First-principles data

Calculations on F5FrRb4 (C2/m) with DFT (r2SCAN) yield a mean net atomic charge of Fr from Bader analysis of 0.90 e, a mean net atomic charge of Rb from Bader analysis of 0.88 e and a mean net atomic charge of F from Bader analysis of -0.89 e.

With DFT (r2SCAN), we obtain for Y3Mg3RhCuZn (P-6) an E_form of -0.40 eV atom⁻¹.

Calculations on Sc3Hf3TiN8 (R-3m) with DFT (r2SCAN) yield a calculated Eg^SOC of 0.00 eV.

Calculations on B2CoRu5Ta2 (P4/mbm) with DFT (r2SCAN) yield a DOS at EF with SOC of 0.43 per eV per atom and a cohesive energy with SOC of 6.69 eV atom⁻¹.